BiCuLi2S4 [I-42m] by DFT-LDA (remark: doubtful: it includes the strain energy of another functional's geometry) → mixing energy relative to Cu3BiS4 and Li3BiS4 in the I-42m structure 10.20 meV per atom